DFT results

formula  space group  system  theory  result
CeLaRu₄  F-43m, no. 216  cerium-site yttrium, 1 in 4  DFT (PBEsol)  density of states within about 0.4 eV of the Fermi energy 1.370 states/eV per atom
fcc niobium dihydride  -  neutral vacancy on the niobium sublattice, 48-atom cell  DFT-LDA  density of states within about 0.4 eV of the Fermi energy 0.361 states/eV per atom
Hf7TiC4N4  Pmm2  neutral C vacancy (next to 4 Hf and 2 Ti), 32-atom cell  DFT (PBE)  density of states within about 0.4 eV of the Fermi energy 0.260 states/eV per atom
CHf₂N₃Nb₂  Pm, no. 6  -  AM05  density of states within about 0.4 eV of the Fermi energy 0.298 states/eV per atom
HfTiIr2Si4  Pm  Pd substituting for Ir (site 1 of 2), 1 in 8  DFT (r2SCAN)  density of states within about 0.4 eV of the Fermi energy 0.453 states/eV per atom
PtSe2  -  Bi substituting for Pt in a sheet, 8.33% Bi  DFT (PBEsol)  density of states within about 0.4 eV of the Fermi energy 0.094 states/eV per atom
GeSn₃  P2/m, no. 10  tin-site gallium (next to 1 Ge and 3 Sn), 4.17% Ga  DFT (PBEsol)  density of states within about 0.4 eV of the Fermi energy 0.150 states/eV per atom
In₉La₂Mg  P-3m1, no. 164  neutral lanthanum self-interstitial, 36-atom cell  WC  density of states within about 0.4 eV of the Fermi energy 0.509 states/eV per atom
rocksalt lutetium monosulfide  -  -  rev-vdW-DF2  density of states within about 0.4 eV of the Fermi energy 0.383 states/eV per atom; maximum phonon frequency at Γ (simulation cell) 306.3 cm⁻¹
beta-diniobium nitride  P-31m, no. 162  neutral vacancy on the nitrogen sublattice (site 2 of 2), 27-atom cell  DFT (r2SCAN)  density of states within about 0.4 eV of the Fermi energy 0.463 states/eV per atom
MoN₂Ta  P3m1, no. 156  neutral vacancy on the molybdenum sublattice (site 1 of 2), 32-atom cell  DFT (PBE)  density of states within about 0.4 eV of the Fermi energy 0.346 states/eV per atom
TiAl2  Cmmm  neutral Ti vacancy, 36-atom cell  LAK  density of states within about 0.4 eV of the Fermi energy 0.457 states/eV per atom